r²SCAN+rVV10 run on rhombohedral Sb2Te3 in R-3m, tetradymite structure, in tension along [0001], other stresses relaxed finished: gap between the layers (at 10% tensile strain) = 3.869 Å, gap between the layers (at 12.5% tensile strain) = 4.122 Å, gap between the layers (at 15% tensile strain) = 4.387 Å